Calculated properties

We ran ωB97M-V/SMD//B3LYP-D4 with no outer waters on aqueous [Zr(C6H5O)(OH)3(H2O)2] (distorted octahedral, singlet, ligand bound by 1 phenolic O; ligand, in any protonation state: phenolate) and found that its WBO(Zr–O, ligand phenolic) is 0.69, its min. Zr–O(hydroxo) Wiberg bond order (WBO) is 0.81, its greatest Wiberg bond index from Zr to a hydroxido ligand is 0.83 and its WBI(Zr–OH₂) is 0.26.